pyridine adsorbed on GaN(0001), with three F for every four top Ga atoms, intact molecule, surface coverage 0.95 nm^-2 by r²SCAN+rVV10 (remark: the slab has an unscreened polarization field; a bond of the surface opens) → shortest bond from adsorbate N to surface Ga 2.00 Å, largest change in C-N bond length on adsorption 0.014 Å, largest change in C-C bond length on adsorption -0.013 Å